BiTeI, sheet, -0.75% biaxial strain in its plane by HSE06@PBE (remark: doubtful) → electron affinity 3.8 eV
Co<sub>4</sub>GeSi<sub>3</sub> [#4] by LDA (remark: doubtful) → density of states within about 0.4 eV of the Fermi level 0.369 states/eV per atom
CuCrTaO<sub>4</sub> [#91] by PBE+U → volume 14 Å³ per atom
Li<sub>2</sub>Mn<sub>2</sub>Al<sub>2</sub>O<sub>7</sub> [#163] by PBE+U → lattice constant a 4.984 Å, lattice constant c 16.43 Å
VNbN<sub>2</sub> [#156] by MACE-MPA-0 (machine-learned potential) (remark: doubtful: it relaxed to a cell whose proportions differ from the given one's by over 8%) → volume 12 Å³ per atom
Cd3ZnSeTe3 [R3m] by GGA-PBEsol → computed band gap 0.4 eV
TaS<sub>2</sub>, 2D sheet, ε<sub>biax</sub> = +3% in plane by GGA-PBEsol → work function 5.1 eV
Ga<sub>3</sub>AsSb<sub>2</sub> [#119], +1.2% axial strain in the [001] direction by GGA-PBEsol → lattice constant a 4.211 Å, lattice constant c 18.05 Å, density 5.474 g/cm³, mean distance to the nearest neighbour 2.569 Å, shortest distance from Ga to its first shell of neighbours 2.511 Å, longest distance from Ga to its first shell of neighbours 2.629 Å
HgZn<sub>2</sub>S<sub>3</sub> [#186] by PBE0@PBE → computed smallest direct gap 2.309 eV
PtNiSi<sub>2</sub> [#31], +3% axial strain in the [010] direction by LAK → density of states within about 0.2 eV of the Fermi level 0.265 states/eV per atom
MgZn<sub>2</sub>Se<sub>3</sub> [#156] by GGA-PBEsol → elastic Debye temperature 256.8 K
Hf₂SrBaO₆ [Cmmm] by GGA-PBEsol → computed band gap 3.6 eV